Mn-Fe-Pt-Ni compound MnFePt2Ni4 in No. 21 / DFT (r2SCAN) / mean distance from Mn to its 12 nearest neighbours: 2.606 Å
Mn-Fe-Pt-Ni compound MnFePt2Ni8 in No. 12 / DFT (r2SCAN) / mean distance from Mn to its 12 nearest neighbours: 2.593 Å / mean distance from Fe to its 12 nearest neighbours: 2.574 Å
Ti-Mn-Fe-Pt compound Ti2MnFePt4 in No. 65 / DFT (r2SCAN) / mean distance from Mn to its 12 nearest neighbours: 2.753 Å